Computed values

We ran DFT (r2SCAN) on BaSr3Mg8 (R3m, rhombohedral) and found that its colour CIELAB (L*) is 88, its colour CIELAB (a*) is 0.00, its colour CIELAB (b*) is 19 and its colour CIELAB (C*) is 19.
When Pd3GaSb (P21/m, monoclinic) is calculated with DFT (r2SCAN), the colour CIELAB (L*) is 80, the colour CIELAB (a*) is 1, the colour CIELAB (b*) is 5 and the colour CIELAB (C*) is 5.
We ran r²SCAN+rVV10 on Cu2SnTe4 (I-42m) and found that its colour CIELAB (L*) is 55, its colour CIELAB (a*) is 3, its colour CIELAB (b*) is -11 and its colour CIELAB (C*) is 12.
We ran DFT (r2SCAN) on LaPtIn6 (P4/mmm) and found that its colour CIELAB (L*) is 83, its colour CIELAB (a*) is 0.00, its colour CIELAB (b*) is -2 and its colour CIELAB (C*) is 2.
We ran DFT (r2SCAN) on Sc2RuGa3 (R-3m, rhombohedral) and found that its colour CIELAB (L*) is 75, its colour CIELAB (a*) is 0.00, its colour CIELAB (b*) is 2 and its colour CIELAB (C*) is 2.
When Y2HfIr4Ge3 (P-4m2, tetragonal) is calculated with DFT (r2SCAN), the colour CIELAB (L*) is 71, the colour CIELAB (a*) is 2, the colour CIELAB (b*) is -4 and the colour CIELAB (C*) is 4.
When BaAu4In2Ga (R-3m) is calculated with DFT (r2SCAN), the colour CIELAB (L*) is 87, the colour CIELAB (a*) is -4, the colour CIELAB (b*) is 1 and the colour CIELAB (C*) is 4.
When Pt3Bi2Sb (Cmcm, orthorhombic) is calculated with DFT (r2SCAN), the colour CIELAB (L*) is 86, the colour CIELAB (a*) is 1, the colour CIELAB (b*) is 8 and the colour CIELAB (C*) is 8.
We ran DFT (r2SCAN) on LaMg4Ni2 (P42/mnm, tetragonal) and found that its colour CIELAB (L*) is 83, its colour CIELAB (a*) is 2, its colour CIELAB (b*) is -3 and its colour CIELAB (C*) is 4.
When Ce2Si7 (Cmmm) is calculated with DFT (r2SCAN), the colour CIELAB (L*) is 84, the colour CIELAB (a*) is 1, the colour CIELAB (b*) is 1 and the colour CIELAB (C*) is 1.
When CaRh2Zn4 (P42/mnm, tetragonal) is calculated with DFT (r2SCAN), the colour CIELAB (L*) is 81, the colour CIELAB (a*) is -1, the colour CIELAB (b*) is 5 and the colour CIELAB (C*) is 5.
We ran DFT (r2SCAN) on rock-salt ThN and found that its colour CIELAB (L*) is 80, its colour CIELAB (a*) is -7, its colour CIELAB (b*) is 49 and its colour CIELAB (C*) is 49.